* rhombohedral ordered PbSe$_{0.2}$Te$_{0.8}$ (No. 166): DFT (PBEsol) (remark: doubtful) effective mass of electrons 0.12 m_0